First-principles data

With r²SCAN, we obtain for the (110) facet of Fe$_{3}$Si (triiron silicide) (Pm$\bar{3}$n) a surface energy of 2.27 J/m2.
Calculations on the (-121) surface of Al2Ge2O7 (P-1) with r²SCAN yield a surface energy of 1.17 J/m2.
With r²SCAN+U+rVV10, we obtain for the (110) facet of Bi$_{3}$CuO$_{6}$ (bismuth copper oxide) (P2/m) a surface energy of 0.58 J/m2.
With r²SCAN, we obtain for the (112) facet of AgGaI$_{4}$ (silver gallium iodide) (I$\bar{4}$) a surface energy of 0.09 J/m2.